DFT results

Formula, Space group, System, Method, Remark, Calculated VBM–CBM gap [eV], expt.
Ba2Sc2Au2Te5Se, Pm, -, N12-SX, -, 0.61, -
TaNb₃W₅, "Imm2, #44", -, PBEsol, -, 0.00, -
CrIrNi, -, "(010)-oriented film, with a thickness of about 8 Å, orientation given in the ordered crystal's own axes", r2SCAN, -, 0.00, -
ordered Mo₂.₅W₀.₅Si, "P4̄m2, #115", -, MS2, -, 0.00, -
NaMoF₆, "Fm3̄m, #225", "(001) face, film thickness 4.2 Å", HSE06, -, 2.37, -
Y₆Sb₅Se, "C2/m, #12", -, HSE03, -, 0.00, -
In2Al, Fddd, -, HISS, -, 0.00, -
MnFe₃PtPd, "Pmm2, #25", "(110) face, film thickness 6.4 Å", vdW-DF, -, 0.00, -
CrFe₃Ir₄, "I4/mmm, #139", "(100) face, film thickness 5.6 Å", PBEsol, doubtful, 0.00, -
BaPdO₃, "P6₃mc, #186", -, GW (G₀W₀@HSE06), -, 3.91, -
In2GeSTe2, P3m1, "(11-20) surface, 6.2 Å film", PBEsol, -, 0.23, -
Sc₃Si, "Pnma, #62", "(110) face, film thickness 8.2 Å", HSE06, -, 0.00, -
Mg₂AgGaS₄, "I4̄2m, #121", -, HSE06, -, 3.32, -
Hf4GaGeC2, P-6m2, "(11-20) surface, 6.5 Å film", HISS, -, 0.00, -
barium metatantalate, "P3̄1m, #162", -, AM05, -, 4.27, BaTa2O6 (orthorhombic): band gap = 4.1 eV
HfSn₂PtSe₈, "Cm, #8", "two-dimensional structure, 2 layers thick", HLE17, -, 0.89, -